[BEEF-vdW on rev-vdW-DF2 geometries] Ni(111) (clean surface), ordered monolayer of the sulfonic acid C6H6O3S (R-SO3H → RSO3* + ½ H2, R = phenyl), molecular coverage 4.81 nm⁻², 2 per periodic cell (remark: not checked against measurements; uncertain by about 0.2 μB): m_spin(coated FM slab) − m_spin(uncoated FM slab) = 0.2 μB per molecule